KNaLiPS4 in I-4 by HSE06 -> theoretical E_gap 3.8 eV
orthorhombic strontium pyroniobate (Sr2Nb2O7) in Cmcm, No. 63 by GW (G₀W₀@r2SCAN) -> theoretical E_gap 4.2 eV; vs experiment: Sr2Nb2O7 (layered perovskite, Cmc21): band gap 3.9 eV
tetragonal CoGa2 in I4/mmm, No. 139 by r²SCAN -> theoretical E_gap 0.0 eV
orthorhombic Pb3ZrTi2O9 in Pmm2, No. 25 by HSE06 -> theoretical E_gap 3.4 eV
AgCuZnSiTe4 in I-4 by r2SCAN+rVV10 -> theoretical E_gap 0.5 eV
rhombohedral Ag6PdF12 in R-3, No. 148 by HSE06 -> theoretical E_gap 0.0 eV
Ga(NH3)2Cl3 in C2/m by r2SCAN+rVV10 -> theoretical E_gap 3.9 eV
tetragonal C12H10Br2Te in I41, No. 80 by HSE06 -> theoretical E_gap 3.6 eV